DFT results

According to r²SCAN, Pb6MgSe7 (I4/mmm) has a crystal density of 7.568 g/cm³, an average distance from each atom to its closest neighbor of 2.909 Å, a cell parameter a of 4.333 Å, a lattice parameter c of 42.55 Å and an average distance from the Mg site to its 6 nearest neighbors of 2.939 Å.

At the r²SCAN level, Mg4Au4GaHg3 (P-43m) shows a crystal density of 9.865 g/cm³, an average distance from each atom to its closest neighbor of 2.718 Å, a cell parameter a of 6.399 Å and an average distance from the Hg site to its 4 nearest neighbors of 2.830 Å.